HSE gives the (10$\bar{1}$0) surface plane of Mg-La-Au-In compound Mg$_{3}$La$_{3}$AuIn$_{2}$ (P$\bar{6}$2m, No. 189) (19.9 Å film) a density of states within about 0.2 eV of the Fermi energy of 0.733 states/eV per atom.